| compound | space group | system | functional | remark | result |
|---|---|---|---|---|---|
| a-InGaZnO$_{4}$ (6.9 OH/nm²) | - | band of the bend of OH bonded to Ga and Si (the higher in wavenumber of 2 such; one mode per cell) at the reacting site after the step O-SiH2(NHtBu)* + H2O → O-SiH2(OH)* + tBuNH2 (earlier: SiH2(NHtBu)2 binds at O-H and loses NHtBu as tBuNH2), 1.2 nm² cell | rev-vdW-DF2 | such values missed their lab check in r2SCAN+rVV10; one small patch, and a learned potential made the glass; the product may have lower forms | harm. freq. 891 1/cm |
| w-AlN | - | N$_{\mathrm{i}}$–B$_{\mathrm{Al}}$, charge +1, Cs symmetry, local vibrational mode: the highest of 2, mainly a stretch of N-N | PBEsol at r2SCAN's lattice | the ground state's spin is unsure | harm. freq. 1454 1/cm |
| α-cristobalite SiO2(101) with 4.9 single silanols per nm² | - | band of the antisymmetric deformation of CH3 bonded to C (4 modes per cell) at the reacting site after the step O-HfCl3* + iPrOH → O-HfCl2(OiPr)* + HCl (earlier: HfCl4 binds at O-H and loses Cl as HCl), 1.6 nm² cell | r2SCAN+rVV10 | such values missed their lab check in r2SCAN+rVV10; the product may have lower forms | ω$_{harm}$ (intensity-weighted mean) 1477 1/cm; ν̃_harm with H replaced by ²H 1062 1/cm |
| CuAu-I ordered As$_{2}$GaIn | P$\bar{4}$m2, No. 115 | H$_{\mathrm{i}}$–Vac$_{\mathrm{In}}$, In and Ga in alternate (001) planes (the real alloy is mostly random), charge -1, Cs symmetry, local vibrational mode: the highest of 3, mainly a stretch of As-H | DFT-r2SCAN | a nearby empty level may soften the modes too much | harm. freq. 2168 1/cm; harmonic vibrational frequency (64-site supercell, single k-point) 2109 1/cm; harmonic wavenumber with deuterium substituted for the hydrogen atom of the defect 1543 1/cm |
| Ge(100)-(2×1) with 0.5 ML OH and 0.5 ML H (one of each on every dimer, OH all on one side of the row) | - | band of the Ge-O stretch of OH bonded to Ge (3 modes per cell) at the reacting site before the step O-H* + Hf(NEtMe)4 → O-Hf(NEtMe)3* + HNEtMe, 1.3 nm² cell | DFT-PBEsol | - | ω$_{harm}$ (intensity-weighted mean) 634 1/cm |
| 2H-WSe2 | P63/mmc | N on Se's site next to a vacancy of Se, 2H polytype, at the measured lattice, charge 0, C1 but nearly C3v symmetry, local vibrational mode: the 2nd highest of 3 | RPBE | - | harm. freq. 688 1/cm |
| β-phase Si$_{3}$N$_{4}$ (0001) surface with areal densities of 6.0 NH$_{2}$/nm² and 6.0 NH/nm² | - | band of the wag of NH2 bonded to Hf and Si (mixed with the twist of NH2 bonded to Hf and Si; the higher in wavenumber of 2 such; one mode per cell) at the reacting site before the step N-HfCl2(NH2)* + NH3 → N-HfCl(NH2)2* + HCl (earlier: HfCl4 binds at N-H and loses Cl as HCl, then NH3 replaces the grafted group's Cl with NH2, releasing HCl), 1.5 nm² cell | DFT-PBEsol | such values missed their lab check in r2SCAN+rVV10 | harm. freq. 978 1/cm |
| bare Mo(110) | - | band of the antisymmetric Si-C stretch of CH3 bonded to Mo and Si (one mode per cell) at the reacting site after the step SiHMe3 → SiMe3* + H*, 1.1 nm² cell | DFT-PBEsol | such values missed their lab check in r2SCAN+rVV10; the product may have lower forms | harm. freq. 634 1/cm |
| OH/H$_{2}$O-terminated GaN(0001) (3:1 ratio, all surface Ga atoms capped) | - | band of the O-H stretch of OH bonded to Ga (2 modes per cell), 1.0 nm² cell | DFT-PBEsol | the slab has an unscreened polarization field; another conformer than in r2SCAN+rVV10 | ω$_{harm}$ (intensity-weighted mean) 3658 1/cm |
| (2×2)-O/Ru(0001), 0.25 ML in hcp hollow sites | - | band of the rock of CH3 bonded to Si (mixed with the antisymmetric Si-C stretch of CH3 bonded to Si; the 3rd highest in wavenumber of 3 such; 3 modes per cell) at the reacting site after the step SiMe3(NMe2) → SiMe3* + NMe2*, 1.0 nm² cell | rev-vdW-DF2 | such values missed their lab check in r2SCAN+rVV10; the product may have lower forms | ω$_{harm}$ (intensity-weighted mean) 667 1/cm |
| OH-terminated α-Al$_{2}$O$_{3}$(0001) with 15.3 bridging OH nm⁻² | - | band of the O-H stretch of hydrogen-bonded OH bonded to two Al (the higher in wavenumber of 2 such; one mode per cell) at the reacting site after the step O-H* + O-HfCl3* → (O)2HfCl2* + HCl (earlier: HfCl4 binds at O-H and loses Cl as HCl), 1.4 nm² cell | r2SCAN+rVV10 | such values missed their lab check in r2SCAN+rVV10; the product may have lower forms | harm. freq. 3657 1/cm; ν̃_harm with H replaced by ²H 2663 1/cm |
| 2H-WS2 | P63/mmc | Mo on W's site next to interstitial H, 2H polytype, at the measured lattice, charge -1, Cs symmetry, local vibrational mode: the 3rd highest of 4, a bend or wag of H across its bond to S | DFT-HSE06 | - | harm. freq. 770 1/cm |
| zinc-blende CdTe | F-43m | Ag on Cd's site next to P on Te's site, charge -1, C3v symmetry, local vibrational mode: the highest of 2, 2-fold degenerate | PBEsol at r2SCAN's lattice | - | harmonic vibrational frequency (64-site supercell, single k-point) 287 1/cm |
| bare Rh(111) | - | band of the antisymmetric Mo-F stretch of F bonded to Mo and Rh (the higher in wavenumber of 2 such; one mode per cell) at the reacting site after the step MoF6 → MoF5* + F*, 1.0 nm² cell | DFT-PBEsol | such values missed their lab check in r2SCAN+rVV10; the product may have lower forms | harm. freq. 505 1/cm |
| 2H-MoS$_{2}$ | P6$_{3}$/mmc, No. 194 | Se$_{\mathrm{S}}$–N$_{\mathrm{S}}$, 2H polytype, at the measured lattice, charge 0, C1 symmetry, local vibrational mode: the 3rd highest of 4 | DFT-HSE06 | - | harm. freq. 561 1/cm |
| clean ($\bar{1}$11) facet of m-HfO$_{2}$ | - | band of the torsion of CH3 bonded to N (mixed with the skeletal bend at N bonded to two C and Hf; the 2nd highest in wavenumber of 3 such; one mode per cell) at the reacting site after the step SiMe2(NMe2)2 → SiMe2(NMe2)* + NMe2*, 1.3 nm² cell | rev-vdW-DF2 | such values missed their lab check in r2SCAN+rVV10; the product may have lower forms | harm. freq. 327 1/cm |